Calculated properties

r²SCAN gives Sc4SbS3 (Pmm2, #25) a density of states within about 0.2 eV of the Fermi level of 0.487 states/eV per atom, a shear modulus (Hill average) of 56.82 GPa, a Young's modulus (Hill average) of 140.6 GPa, a Poisson's ratio (Hill average) of 0.237, a longitudinal speed of sound in a polycrystal of 6.336 km/s and a transverse speed of sound in a polycrystal of 3.719 km/s. r²SCAN gives Ti4GeC2P (P-6m2, #187) (+1% strain applied along the [11-20] axis) a density of states within about 0.2 eV of the Fermi level of 0.381 states/eV per atom, an energy relative to the unstrained cell of 1.092 meV/atom and a uniaxial stress, positive in tension of 2.651 GPa. r²SCAN-L gives ordered Ta0.5Nb0.5W3 (P4/mmm, #123) (remark: doubtful: the k-mesh, or the interpolation on it, may be too coarse) a density of states within about 0.2 eV of the Fermi level of 0.388 states/eV per atom. HSE gives La2Cr2CSi2 (I4/mmm, #139) (pressure: 2 GPa) a density of states within about 0.2 eV of the Fermi level of 0.355 states/eV per atom. GGA-PBEsol predicts that TiTaNbCo (F-43m) has a density of states within about 0.2 eV of the Fermi level of 0.972 states/eV per atom, a shear modulus (Hill average) of 71.97 GPa, a Young's modulus (Hill average) of 191.6 GPa, an elastic constant C11 of 319.8 GPa, an elastic constant C12 of 123.1 GPa and an elastic constant C44 of 58.30 GPa. MS-PBEl predicts that SrNbPO2 (P4/mmm) has a density of states within about 0.2 eV of the Fermi level of 0.086 states/eV per atom. r²SCAN predicts that Co2FeNiS6 (R3, #146) (+1.5% strain applied along the [0001] axis) has a density of states within about 0.2 eV of the Fermi level of 0.303 states/eV per atom. SOGGA predicts that MnPt7Si2 (I4/mmm) has a density of states within about 0.2 eV of the Fermi level of 0.443 states/eV per atom, a spin polarisation near the Fermi level of 10.18 % and a largest spin moment on one atom of 3.757 μB.